First-principles data

Formula	System	Theory	Remark	ΔH_298 with respect to the isolated reactants [kJ mol⁻¹]
reactant complex (RC) for the insertion reaction BCl3 + SiHCl → BCl2SiHCl2 in the gas phase	singlet state	PBE0-D3(BJ)//ωB97X-D3(BJ)	not checked against measurements	-79.6